compound	symmetry	system	functional	remark	conduction band minimum below the vacuum level [eV]
(0 1 0) Tl₄SSe surface	C2/m	film thickness 6.5 Å	PBEsol	-	3.49
(1 0 0) ScLiK₂Cl₆ surface	I4/m	film thickness 10.3 Å	PBEsol	-	3.67
(112̄0) ScKSeTe surface	R3m	film thickness 8.2 Å	HSE03	-	2.64
(1 1 0) Ca₃SrGe₂ surface	Pmc2₁	film thickness 8.5 Å	r²SCAN	-	2.17
SrHOI	P63mc	(11-20) surface, 6.3 Å film	r²SCAN+D4	-	1.57
Rb2KTcO4	I-4	(100) surface, 6.3 Å film	WC	-	1.77
(1 0 0) PtCs₂F₄Cl₂ surface	I4/mmm	film thickness 7.0 Å	LDA	-	4.60
V₂CuF₁₂	-	F-site O (O_F) (site 6 of 6) in a sheet, 8.33% O doping	PBEsol	doubtful	7.91